Simulation summary

Task: estimate the RPBE + defect scattering theory result for a vacancy on the Co sublattice adjacent to an interstitial W atom (V_Co–Wᵢ) in cobalt disilicide (CoSi₂) in #225 (in a hole beside the vacant site) (remark: not checked against measurements).
Answer: residual resistivity in the dilute limit 23.7 μΩ cm per at.%

Task: estimate the optB86b-vdW on r²SCAN geometries result for Cu impurity in zirconium disilicide (ZrSi₂) in #63 (chemical-potential range limited by precipitation of the pure elements or by vacancies forming spontaneously, without other compounds as competing phases) (remark: the same calculation in r2SCAN missed its lab check).
Answer: equilibrium activation energy of diffusion by Zr vacancies, from its most stable site (Zr-rich) 11.13 eV, equilibrium activation energy of diffusion by Si vacancies, from its most stable site (Zr-rich) 1.40 eV, equilibrium activation energy of diffusion by Zr vacancies, from its most stable site (Si-rich) 6.10 eV and equilibrium activation energy of diffusion by Si vacancies, from its most stable site (Si-rich) 2.40 eV

Q: What does r²SCAN+rVV10//rev-vdW-DF2 give for the reaction CH3OH* → CH3* + OH* on Rh(211) precovered with 1.7 hfac per nm² (1.78 nm² cell, hfac: hexafluoroacetylacetonate) (remark: not checked against measurements; the layer has a lower arrangement that the search missed; the search may have missed a lower arrangement of the layer; the slab's lower magnetic state isn't used)?
A: The reaction energy (each species adsorbed separately) is -0.68 eV.

Q: What does DD-r²SCAN give for a Cu-on-Si substitution (Cu_Si) in 3C-silicon carbide (total spin moment of 2 μB in the +1 charge state and 3 μB in the 0 charge state) (remark: the spin is unsure; such values missed their lab check)?
A: The vertical emission energy if radiative (electron capture at charge +1) is 2.12 eV, the vertical photoionization energy (electron release from charge 0) is 2.52 eV, the vertical emission energy if radiative (hole capture at charge 0) is 0.09 eV and the vertical photoionization energy (hole release from charge +1) is 0.48 eV.

Q: What does DD-PBE0 on HSE06 geometries give for F on O's site next to Ga on Zr's site in monoclinic ZrO2 in P21/c (charge -1, spin 1/2, on the O site with 3 Zr at a mean 2.09 Å, about C1 symmetry, nucleus: Zr with 7 O at 2.03 to 2.30 Å, 3.44 Å from the atom with the most spin) (remark: this charge is never the stable one; the isotropic part is numerically unsure by about 3 MHz; the isotropic part lacks core polarization)?
A: The isotropic ⁹¹Zr hyperfine coupling a is 5.16 MHz.

Task: estimate the ωB97X-D3(BJ) result for the gas-phase proton-transfer reaction AlH(C₂H₅)₂ + H₂ → AlH₂(C₂H₅) + C₂H₆.
Answer: activation entropy at 298 K and 1 bar (from separated reactants, singlet path) -125.8 J/(mol K) and zero-point contribution to the activation enthalpy (from separated reactants, singlet path) 15.3 kJ/mol

Q: What does LAK ΔSCF on r²SCAN geometries give for a random atom in amorphous In-Ga-Zn oxide (In:Ga:Zn = 1:1:2) (defect-free) (remark: not checked against measurements; a learned potential made the glass)?
A: The core-level O 1s binding-energy shift (relative to its element's mean in the defect-free film, mean over the 3 sites where it's bonded to 1 In and 2 Zn) is -0.64 eV, the core-level O 1s binding-energy shift (relative to its element's mean in the defect-free film, mean over the 9 sites where it's bonded to 1 In and 3 Zn) is -0.10 eV, the core-level Zn 2p binding-energy shift (relative to its element's mean in the defect-free film, mean over 16 sites) is -0.04 eV, the core-level Zn 2p binding-energy shift (relative to its element's mean in the defect-free film, lowest of 16 sites) is -0.54 eV and the core-level Zn 2p binding-energy shift (relative to its element's mean in the defect-free film, highest of 16 sites) is 0.44 eV.

Task: estimate the PBE0-D3(BJ)/SMD//B3LYP-D4 result for Si(OH)₃-OSi(CH₃)₃ (cluster model of a silylated oxide or low-k film) undergoing Si-O bond cleavage by H₃PO₄ in water (associative attack at 1 molar etchant, with 3 more water molecules included explicitly) (remark: this method missed its lab check).
Answer: Gibbs energy barrier at 25 °C (largest rise from the reactants or any minimum reached first) 73.3 kJ/mol and log10 of the Eyring rate per bond in s⁻¹ (25 °C, 1 mol/L of etchant) -0.1